Calculated properties

Formula & Symmetry & Case & Functional & Result \\
\hline
Sn₂PdMg₂(001) surface & I4₁/amd & 19.6 Å film & PET-OMAD-S (machine-learned potential) & specific surface energy 0.7 J m-2 \\
Ga₄Pd₃IrY₂ & P4̄m2 & Al incorporated on the Ga sublattice (site 2 of 3), 1 in 12 & r2SCAN & unit-cell parameter a 4.169 Å; length of lattice vector c 10.44 Å; ⟨d⟩ from the doped site to its 4 NNs 2.504 Å; relative change in mean atomic volume 0.007 % \\
Al₂GaPSb₂ & P3m1 & Ge incorporated on the P sublattice (next to 3 Al and 1 Ga), 1 in 6 & r2SCAN & calculated widest gap in the density of states around E_F 0.629 eV; calculated energy gap between occupied and unoccupied states 0.000 eV \\
AuIr₂La₃Mg₃(101̄0) surface & P6̄2m & 13.1 Å film & PBEsol & average DOS within approximately ±0.2 eV of the Fermi level 0.634 states/eV per atom \\